{"formula": "cyclo[C(CH2CH3)CH2CH2CHCH] on Ru/Si-terminated CsCl-type RuSi(110)", "xc": "rev-vdW-DF2", "net QTAIM charge on the adsorbate [e]": -0.24, "work function shift on adsorption at 1 adsorbate per 0.97 nm² [eV]": -0.97, "largest harmonic frequency of the adsorbed species [cm^-1]": 3020}
{"formula": "dissociation of an isolated POF2 molecule into PF2 and O⁻ upon capture of a free electron", "xc": "r2SCAN-D4//ωB97X-D3(BJ)", "remark": "not checked against measurements", "0 K thermochemical threshold energy [eV]": 3.83}
{"formula": "aqueous-phase [Ni(NO3)(H2O)5]+", "case": "octahedral, triplet, ligand bound by 1 O; ligand, in any protonation state: nitrate", "xc": "ωB97M-V/SMD//B3LYP-D4 with no outer waters", "Wiberg bond order of the Ni–O bond to the ligand": 0.17, "min. Ni–O(aqua) Wiberg bond order (WBO)": 0.16, "highest Wiberg bond index (WBI) between Ni and a coordinated water molecule": 0.17}
{"formula": "NH2/NH-terminated β-Si3N4(0001) (6.0 and 6.0 nm⁻², respectively)", "case": "etch step (*N)2(*NH)Si(NH2) + HI(g) → (*N)2(*NH)SiI + NH3(g) (HI replacing NH2), 1.50 nm² surface cell", "xc": "RPBE//r2SCAN+rVV10", "remark": "r2SCAN+rVV10 missed its lab check on barriers; a higher saddle may lie on the way; the saddle covers only a later part of the step; the saddle covers only part of the step; the saddle may be that of another motion", "reverse barrier height referenced to the adsorbed products [eV]": 1.34}
{"formula": "glassy InGaZnO4", "case": "O atom (neighbours Ga at 1.86 Å (which has 4 O), Ga at 1.90 Å (4 O), Ga at 2.00 Å (5 O)), undefected host, quenched structure no. 4", "xc": "LAK ΔSCF on r2SCAN geometries", "remark": "not checked against measurements; a learned potential made the glass", "O 1s core-level shift (CLS) from the mean O binding energy in the pristine film [eV]": 0.61}
{"formula": "few-layer MoS2 (N = 3, stacking order AbA BcB CbC)", "case": "stacking notation starts at the bottom, capitals mark anions", "xc": "r2SCAN+rVV10", "lattice parameter fixed to that of the isolated monolayer [Å]": 3.171}
{"formula": "beta-NbPd3", "case": "after r2SCAN structural relaxation, unit cell with c < a < b", "xc": "r2SCAN+SOC + Boltzmann transport with a constant mean free path", "remark": "not checked against measurements", "transverse orbital magnetoresistance ratio averaged over three axes for field times mean free path of 100 T nm [%]": 2.4, "transverse orbital magnetoresistance ratio averaged over three axes for field times mean free path of 1000 T nm [%]": 88, "orbital LMR at B × MFP = 100 T nm (mean of three axes) [%]": 0.44, "orbital LMR at B × MFP = 1000 T nm (mean of three axes) [%]": 7.5}
{"formula": "splitting of adsorbed MoF4 into adsorbed MoF3 and one fluorine adatom on the silicon-terminated (10-11) plane of hexagonal MoSi2", "xc": "RPBE//rev-vdW-DF2", "remark": "the surface itself rearranges; the top lies below the separated reactants or products", "activation energy from the adsorbed reactant [eV]": -0.03}